According to r2SCAN+rVV10//rev-vdW-DF2, the reaction Al(dmap)Cl* → Al(dmap)* + Cl* on Al/Ni-terminated NiAl(110) (dmap: 1-dimethylamino-2-propoxide) (remark: the same calculation in rev-vdW-DF2 missed its lab check; the top lies below the separated reactants or products) has an intrinsic activation energy of the surface step, from the adsorbed reactant of 0.76 eV. According to LAK, orthorhombic Sc3P (Pnma) (r2SCAN cell and atomic positions, with b > a > c) has a ballistic conductance per unit area across the (001) plane of 0.0888 ×10¹⁵ S/m², a ballistic conductance per unit area across the (100) plane of 0.100 ×10¹⁵ S/m², a ballistic conductance per unit area across the (010) plane of 0.150 ×10¹⁵ S/m², a ballistic conductance per unit area across the (110) plane of 0.123 ×10¹⁵ S/m², a ballistic conductance per unit area across the (101) plane of 0.0977 ×10¹⁵ S/m² and a ballistic conductance per unit area across the (011) plane of 0.118 ×10¹⁵ S/m². At the RPBE level, the hcp Ru(0001) / D022 Al3Hf(112) junction (bottom layer named first, 14:3 surface-cell coincidence, residual strain ≤ 2.9%, close-packed rows at 25° to those of the preceding crystal) (remark: the same calculation in r2SCAN missed its lab check; an idealized interface) shows a work of adhesion between bottom Ru and top Al3Hf of 3.44 J/m^2. At the r2SCAN+rVV10 level, a free-standing (101) film of 8 cation layers cut from polar orthorhombic (Pca21) HfO2 (polar axis c, at +3% biaxial strain, bare) (remark: the same calculation in HSE06 missed its lab check; it may have no barrier to the lower form; only metastable; the k-mesh can miss a band edge) shows an ionization energy from the bulk VBM at the positive polar surface of 5.85 eV and an ionisation potential from the bulk valence band maximum at the negatively polarised face of 7.30 eV. At the r2SCAN+rVV10//rev-vdW-DF2 level, the reaction MoCp(CO)2(NO)* + O* → Mo(CO)2(NO)* + cyclo[CH(O)CHCHCHCH]* on Mo(111) (remark: the same calculation in rev-vdW-DF2 missed its lab check; only an estimate, as no saddle converged) shows an activation barrier with respect to the separately adsorbed reactants of 2.36 eV. At the DFT-HSE06 level, a Pd_C center in 4H-carborundum (Wyckoff 2b site, 4-fold coordinated by Si, mean neighbour distance 1.88 Å) (remark: a charge may not be stable) shows a q_min (lowest stable charge state) of -1 e. At the rev-vdW-DF2//r2SCAN+rVV10 level, AsH3 adsorbed on a free sheet of graphene (coverage 0.77 per nm², intact) (remark: not checked against measurements) shows an Ead (negative values indicate attraction to the surface) of -0.20 eV. According to DD-PBE0 on HSE06 geometries, a vacancy of N next to a vacancy of Si in Si2N2O (Cmc21) (charge 0, spin 1/2, about C1 symmetry, nucleus: O with 2 Si at 1.63 Å, 2.62 Å from the atom with the most spin) has a Fermi contact hyperfine coupling a_iso of ¹⁷O of -8.03 MHz, a ¹⁷O dipolar hyperfine coupling T (A∥ = a_iso + 2T) of -7.20 MHz, a ¹⁷O quadrupolar coupling constant CQ of -5.31 MHz and a net spin within the atom's Voronoi cell of 0.037 electrons. According to ωB97M-V without VV10//ωB97X-D3(BJ), gaseous ZnH(tBu) (name: (tert-butyl)hydridozinc) has a dipole moment μ of 0.37 D. At the PBE0-D3(BJ) level, gaseous SnCl4(thf) (thf: tetrahydrofuran) shows a d_min(Sn-Cl), central atom to ligand of 2.313 Å, a longest center-to-ligand Sn-Cl distance of 2.326 Å, a Sn-O bond length (central atom to ligand) of 2.364 Å, an intrinsic atomic orbital charge on the central Sn of 1.31 e and an atoms-in-molecules (AIM) charge of the central Sn atom of 2.14 e. At the HSE06 on r2SCAN geometries level, an O atom (bonded to 1 In, 1 Ga and 1 Zn; 2.86 Å from the defect) at an O vacancy holding one H (charge -1; as H on metal; the missing O was bonded to 1 In and 2 Ga; nearest metals Ga at 1.6 Å, In at 2.1 Å, Ga at 2.5 Å, Zn at 3.4 Å and In at 3.5 Å) in a-InGaZnO4 (low density, 5.53 g/cc) (remark: such values missed their lab check; a learned potential made the glass; metals trap two of the electrons, and in HSE06 such forms are almost never as stable as charge +1; includes a lasting rearrangement of the glass) shows a C_Q(¹⁷O) of 5.44 MHz. According to r2SCAN+rVV10, planar-constrained hexagonal h-GaN with 4.17% of the cations replaced by Li and 8.33% by Zr (fully relaxed Ga42Zr4Li2N48 supercell, one special quasi-random structure) (remark: not checked against measurements) has a unit-cell edge length a of 3.346 Å and a c lattice parameter of 4.681 Å.